DFT results

ScZnAl2 (space group P4/mmm) by r²SCAN with the coupling to phonons => r2SCAN electronic specific heat coefficient γ, including any spin-orbit correction 3.24 mJ/(mol K²)
Ti4CN3 (space group Pm-3m) by r²SCAN with the coupling to phonons => r2SCAN electronic specific heat coefficient γ, including any spin-orbit correction 10.71 mJ/(mol K²)
TlCu<sub>2</sub>Te<sub>2</sub> (space group I4/mmm) by Eliashberg theory (on r²SCAN's linear response, with PBEsol's spin-orbit correction) => r2SCAN electronic specific heat coefficient γ, including any spin-orbit correction 5.33 mJ/(mol K²), superconducting transition temperature from anisotropic Eliashberg theory in r2SCAN, including any correction for spin-orbit coupling 0.0 K, EPC constant λ 0.339, superconducting critical temperature T<sub>c</sub> (isotropic Migdal–Eliashberg, r2SCAN, with any spin–orbit coupling correction) 0.0 K, electron–phonon coupling constant times mean square phonon energy (r2SCAN, including any spin–orbit correction) 29 meV², electron-phonon-coupling-weighted log-average phonon energy 5.9 meV
Zr<sub>3</sub>GaN (space group Cmcm) by r²SCAN with the coupling to phonons => r2SCAN electronic specific heat coefficient γ, including any spin-orbit correction 8.53 mJ/(mol K²)